orthorhombic CsRbO₂ [No. 44]; rSCAN (remark: doubtful: it includes the strain energy of another functional's geometry); energy of mixing from CsO and RbO in the Immm structure: 7.373 meV/atom